First-principles data

GGA-PBEsol run on ScGe2GaSeS4 (space group Cm), on the lattice of ScGe2SbSeS4 (remark: without LO-TO splitting) finished: top optical phonon = 288 cm⁻¹
HSE run on ZnMg6O7 (space group I4/mmm), +2.4% biaxial strain in (110), no Poisson relaxation finished: calculated band gap = 4.39 eV
SevenNet-l3i5 (machine-learned potential) run on Al2Ni3Co (space group P2/m) finished: volume = 11.6 Å³ per atom
r²SCAN0 run on AgMgRbTe2 (space group I-4m2), cell parameters taken from CsMgAgTe2 finished: calculated smallest direct gap = 3.202 eV
revTPSS run on Mo2CSi (space group P63/mmc), on the lattice of Ti2CSi finished: density of states within about 0.2 eV of the Fermi level = 0.634 states/eV per atom
rev-vdW-DF2 run on Ga2Bi5ScO2 (space group I4/mmm) (remark: doubtful: it includes the strain energy of another functional's geometry) finished: energy of formation = -0.46 eV per atom
HSE run on VPdSi2 (space group P4/mmm) finished: calculated band gap = 0.00 eV
optPBE-vdW run on AlAg2F5 (space group Immm) (remark: doubtful) finished: hole mass (harmonic mean over directions) = 5.023 m_e
GGA-PBEsol run on BaCaCu2Zn2 (space group P-3m1) finished: volume = 22.2 Å³ per atom
HSE run on ordered YSe0.75S0.25 (space group Pm-3m) (remark: doubtful: it includes the strain energy of another functional's geometry) finished: energy of formation = -2.00 eV per atom
HSE run on Cs4H3F (space group I4/mmm) finished: energy of formation = -0.81 eV per atom
PET-OMAD-S (machine-learned potential) run on PdMoTi2 (space group Fm-3m) finished: shear modulus (Hill average) = 71.35 GPa, Young's modulus (Hill average) = 188.2 GPa, elastic constant C11 = 274.9 GPa, elastic constant C12 = 122.2 GPa, elastic constant C44 = 68.19 GPa, Poisson's ratio (Hill average) = 0.319